With r2SCAN+rVV10, we obtain for PdSe2 (space group Pa-3) a DOS within ~0.4 eV of EF of 0.548 states/eV per atom.
Calculations on Al2Nb3Hf3C4 (space group P-3m1) ([0001] axis strained uniaxially by +1.5%) with PBE yield a DOS within ~0.4 eV of EF of 0.315 states/eV per atom, a ΔE vs. the undeformed cell of 2.459 meV/atom and a uniaxial tensile stress (negative in compression) of 3.978 GPa.